We ran DFT (r2SCAN) on Sc₂Zr₂BiSb (#107) and found that its field gradient Vzz (Zr) is -2.91 ×10²¹ V/m², its field gradient's asymmetry (Zr) is 0.77, its quadrupole coupling size (Zr) is 12.4 MHz, its highest NQR line (Zr) is 3.40 MHz, its field gradient Vzz (Bi) is 3.20 ×10²¹ V/m² and its field gradient's asymmetry (Bi) is 0.00. We ran r2SCAN+rVV10 on KZnBi (#194) and found that its field gradient Vzz (K) is -0.37 ×10²¹ V/m², its field gradient's asymmetry (K) is 0.00, its quadrupole coupling size (K) is 0.543 MHz, its highest NQR line (K) is 0.272 MHz, its field gradient Vzz (Zn) is 9.58 ×10²¹ V/m² and its field gradient's asymmetry (Zn) is 0.00. When SrAgAu10 (Pmmm) is calculated with DFT (r2SCAN), the field gradient Vzz (Sr) is 4.82 ×10²¹ V/m², the field gradient's asymmetry (Sr) is 0.42, the quadrupole coupling size (Sr) is 35.5 MHz, the highest NQR line (Sr) is 5.83 MHz, the field gradient Vzz (Ag) is 4.57 ×10²¹ V/m² and the field gradient's asymmetry (Ag) is 0.40. We ran r2SCAN+rVV10 on CsK2Ag2Cl7 (I4/mmm) and found that its field gradient Vzz (Cs) is 0.79 ×10²¹ V/m², its field gradient's asymmetry (Cs) is 0.00, its quadrupole coupling size (Cs) is 0.066 MHz, its highest NQR line (Cs) is 0.014 MHz, its field gradient Vzz (K) is -0.82 ×10²¹ V/m² and its field gradient's asymmetry (K) is 0.00.